We ran HSE06 on r2SCAN geometries on an O atom (bonded to 1 In, 1 Ga and 1 Zn at 1.85 to 2.21 Å) in reduced-density amorphous InGaZnO₄ (ρ = 5.24 g cm⁻³) (pristine, quenched model 1) (remark: such values missed their lab check; a learned potential made the glass) and found that its NQCC C_Q for ¹⁷O is 5.17 MHz.